{"formula": "(01-12)-oriented bismuth arsenide surface", "sg": "R3m", "xc": "r2SCAN+D4", "E_surf [J m-2]": 0.46}
{"formula": "(11-1)-oriented NaNdBr4 surface", "sg": "P-1", "xc": "r2SCAN+rVV10", "E_surf [J m-2]": 0.23}
{"formula": "(021)-oriented Hf2CuGe4 surface", "sg": "Cmcm", "xc": "r2SCAN", "E_surf [J m-2]": 1.52}
{"formula": "(010)-oriented layered perovskite Ca3Ti2O7 surface", "xc": "r2SCAN+rVV10", "remark": "perhaps lowered by a distortion", "E_surf [J m-2]": 1.16}
{"formula": "(11-1)-oriented Sr2GdBiO6 surface", "sg": "P2_1/c", "xc": "r2SCAN", "E_surf [J m-2]": 1.11}
{"formula": "(105)-oriented Cu2MgSiS4 surface", "sg": "I-42m", "xc": "r2SCAN", "E_surf [J m-2]": 0.59}
{"formula": "CaTi2SnO6", "sg": "Amm2", "case": "(100) surface", "xc": "r2SCAN", "E_surf [J m-2]": 0.96}
{"formula": "(110)-oriented Zr4N surface", "sg": "Cmce", "xc": "r2SCAN", "E_surf [J m-2]": 2.06}
{"formula": "(001)-oriented Ba2CaUO6 surface", "sg": "P2_1/c", "xc": "r2SCAN", "E_surf [J m-2]": 0.92}
{"formula": "Fe6Ga2Al", "sg": "C2/m", "case": "(11-2) surface", "xc": "r2SCAN", "E_surf [J m-2]": 1.85}
{"formula": "Ca2NiTeO6", "sg": "P21/c", "case": "(10-1) surface", "xc": "r2SCAN+U", "E_surf [J m-2]": 1.36}
{"formula": "GdCo3B2", "sg": "P6/mmm", "case": "(11-22) surface", "xc": "r2SCAN", "E_surf [J m-2]": 2.37}
{"formula": "(01-15)-oriented Ba3Lu4O9 surface", "sg": "R32", "xc": "r2SCAN", "E_surf [J m-2]": 1.11}
{"formula": "(101)-oriented HgCd2Te3 surface", "sg": "Cc", "xc": "r2SCAN", "E_surf [J m-2]": 0.23}
{"formula": "(110)-oriented Mn6FeRh surface", "sg": "P4/mmm", "xc": "r2SCAN", "E_surf [J m-2]": 2.03}
{"formula": "(012)-oriented tetrafluorodiborane surface", "sg": "P2_1/c", "xc": "r2SCAN+rVV10", "E_surf [J m-2]": 0.17}